* WO3 (space group P21/c), interstitial Ni, with the pure elements as reservoirs: HSE06 (remark: a lower state may be missing; a hybrid suits this metal reservoir poorly; not checked against measurements) formation energy with Fermi level in mid gap -2.39 eV, most stable charge with Fermi level in mid gap 2 e, formation energy with Fermi level at valence band top (charge +3) -6.87 eV, formation energy with Fermi level at valence band top (charge +2) -5.56 eV
* zinc-blende BAs, substitutional Bi on the As site, each chemical potential set to the energy per atom of the pure element: rev-vdW-DF2 with HSE06 band edges (remark: not checked against measurements) formation energy with Fermi level in mid gap 2.60 eV, most stable charge with Fermi level in mid gap 0.00 e
* ordered In0.25Al0.75P (space group No. 215), interstitial C atom, atomically ordered alloy, each species in equilibrium with its pure elemental phase: HSE06 (remark: a lower state may be missing; not checked against measurements) formation energy with Fermi level in mid gap 4.24 eV, most stable charge with Fermi level in mid gap 1 e, formation energy with Fermi level at valence band top (charge +2) 2.87 eV, formation energy with Fermi level at valence band top (charge +1) 3.04 eV, formation energy with Fermi level at valence band top (charge 0) 4.39 eV, formation energy with Fermi level at valence band top (charge -1) 6.13 eV
* rock-salt PbSe (space group No. 225), substitutional Cu on the Pb site, each chemical potential set to the energy per atom of the pure element: r2SCAN+rVV10 with HSE06 band edges (remark: not checked against measurements) formation energy with Fermi level in mid gap 1.46 eV, most stable charge with Fermi level in mid gap -1 e
* ordered Mg0.5Zn0.5Se (space group No. 115), interstitial Pt atom, atomically ordered alloy, each species in equilibrium with its pure elemental phase: r2SCAN+rVV10 with HSE06 band edges (remark: a lower state may be missing; not checked against measurements) formation energy with Fermi level in mid gap 1.78 eV, most stable charge with Fermi level in mid gap 0.00 e
* MgZn3Se4 (space group P-43m), Mo on Mg's site, an ordered alloy, with the pure elements as reservoirs: r2SCAN with HSE06 band edges (remark: not checked against measurements) formation energy with Fermi level in mid gap 4.11 eV, most stable charge with Fermi level in mid gap 1 e
* MgZn7Se8 (space group F-43m), Hf on Zn's site, an ordered alloy, on the 4b site with 4 Se neighbours at a mean 2.47 Å, with the pure elements as reservoirs: r2SCAN with HSE06 band edges (remark: a lower state may be missing; not checked against measurements) formation energy with Fermi level in mid gap -0.06 eV, most stable charge with Fermi level in mid gap 2 e
* zircon-type HfSiO4, substitutional Ru on the Si site, under the most favourable growth conditions for the dopant, Δμ_Ru = -1.39 eV and Δμ_Si = -7.1 eV relative to the elemental phases: r2SCAN with HSE06 band edges (remark: not checked against measurements) formation energy with Fermi level in mid gap 3.23 eV
* ordered Hf0.5Zr0.5O2 (space group No. 2), substitutional Ag on the Zr site, atomically ordered alloy, each species in equilibrium with its pure elemental phase: r2SCAN with HSE06 band edges (remark: not checked against measurements) formation energy with Fermi level in mid gap 11.26 eV, most stable charge with Fermi level in mid gap -2 e
* GaAl3P4 (space group P-43m), vanadium (V, which isn't a vacancy) on Al's site, an ordered alloy, with the pure elements as reservoirs: r2SCAN with HSE06 band edges (remark: not checked against measurements) formation energy with Fermi level in mid gap 1.19 eV, most stable charge with Fermi level in mid gap 0.00 e
* BiSbTe3 (space group No. 10), substitutional Si on the Te site, ordered alloy, 2n site, 1 Sb + 2 Bi nearest neighbours at a mean 3.04 Å, elemental reservoirs: rev-vdW-DF2 with HSE06 band edges (remark: an unsure finite-size correction; not checked against measurements) formation energy with Fermi level in mid gap 1.71 eV, most stable charge with Fermi level in mid gap -2 e
* ordered Ga0.75Al0.25P (space group No. 215), substitutional Er on the Ga site, atomically ordered alloy, each species in equilibrium with its pure elemental phase: HSE06 (remark: the guest's 4f shell is frozen; not checked against measurements) formation energy with Fermi level in mid gap -0.19 eV, most stable charge with Fermi level in mid gap 0.00 e, formation energy with Fermi level at valence band top (charge 0) -0.19 eV
* Zn4SeS3 (space group P-43m), Sc on Zn's site, an ordered alloy, with the pure elements as reservoirs: rev-vdW-DF2 with HSE06 band edges (remark: not checked against measurements) formation energy with Fermi level in mid gap -1.64 eV, most stable charge with Fermi level in mid gap 1 e
* luzonite Ga3AlAs4 (space group P-43m), Ag on Al's site, an ordered alloy, with the pure elements as reservoirs: rev-vdW-DF2 with HSE06 band edges (remark: not checked against measurements) formation energy with Fermi level in mid gap 2.48 eV, most stable charge with Fermi level in mid gap -1 e
* zinc-blende AlP (space group F-43m), Bi on P's site, with the pure elements as reservoirs: r2SCAN with HSE06 band edges (remark: not checked against measurements) formation energy with Fermi level in mid gap 2.34 eV, most stable charge with Fermi level in mid gap 0.00 e
* orthorhombic Sb2Se3 (space group No. 62), substitutional Te on the Se site, 4c site, 3 antimony neighbours, average distance 2.87 Å, chemical potentials fixed at the pure-element values: HSE06 (remark: not checked against measurements) formation energy with Fermi level in mid gap 0.40 eV, most stable charge with Fermi level in mid gap 0.00 e, formation energy with Fermi level at valence band top (charge +2) -0.20 eV, formation energy with Fermi level at valence band top (charge 0) 0.40 eV
* monoclinic As2Se3, interstitial Au atom, each chemical potential set to the energy per atom of the pure element: r2SCAN+rVV10 with HSE06 band edges (remark: a lower state may be missing; not checked against measurements) formation energy with Fermi level in mid gap 0.84 eV, most stable charge with Fermi level in mid gap 1 e
* ordered Ga0.5Al0.5Sb (space group No. 115), interstitial Ta atom, atomically ordered alloy, each species in equilibrium with its pure elemental phase: rev-vdW-DF2 with HSE06 band edges (remark: a lower state may be missing; not checked against measurements) formation energy with Fermi level in mid gap 3.34 eV, most stable charge with Fermi level in mid gap 1 e
* ordered Ga0.875Al0.125As (space group No. 216), interstitial W atom, atomically ordered alloy, each species in equilibrium with its pure elemental phase: HSE06 (remark: a lower state may be missing; a hybrid suits this metal reservoir poorly; not checked against measurements) formation energy with Fermi level in mid gap 4.75 eV, most stable charge with Fermi level in mid gap 1 e, formation energy with Fermi level at valence band top (charge +2) 3.56 eV, formation energy with Fermi level at valence band top (charge +1) 4.00 eV, formation energy with Fermi level at valence band top (charge 0) 4.92 eV
* ordered GeSe0.75S0.25 (space group No. 2), substitutional Be on the Ge site, ordered alloy phase, 2i site with 1 S and 2 Se in the first coordination shell, ⟨d⟩ = 2.53 Å, atoms exchanged with pure-element reservoirs: r2SCAN+rVV10 with HSE06 band edges (remark: a lower state may be missing; not checked against measurements) formation energy with Fermi level in mid gap -0.67 eV, most stable charge with Fermi level in mid gap 0.00 e
* orthorhombic Sb2S3, interstitial K atom, each chemical potential set to the energy per atom of the pure element: HSE06 (remark: a lower state may be missing; not checked against measurements) formation energy with Fermi level in mid gap -0.81 eV, most stable charge with Fermi level in mid gap 1 e, formation energy with Fermi level at valence band top (charge +1) -1.73 eV
* CdTe, substitutional Bi on the Te site, each chemical potential set to the energy per atom of the pure element: rev-vdW-DF2 with HSE06 band edges (remark: not checked against measurements) formation energy with Fermi level in mid gap 1.82 eV, most stable charge with Fermi level in mid gap -1 e
* rhombohedral BaTiO3, substitutional Mg on the Ti site, each chemical potential set to the energy per atom of the pure element: rev-vdW-DF2 with HSE06 band edges (remark: not checked against measurements) formation energy with Fermi level in mid gap 3.43 eV, most stable charge with Fermi level in mid gap -2 e
* 2H-MoSe2 (space group P63/mmc), interstitial Fe, with the pure elements as reservoirs: HSE06 (remark: a lower state may be missing; a hybrid suits this metal reservoir poorly; not checked against measurements) formation energy with Fermi level in mid gap 1.74 eV, most stable charge with Fermi level in mid gap 1 e, formation energy with Fermi level at valence band top (charge +2) 0.55 eV, formation energy with Fermi level at valence band top (charge +1) 1.03 eV, formation energy with Fermi level at valence band top (charge 0) 2.22 eV, formation energy with Fermi level at valence band top (charge -1) 3.55 eV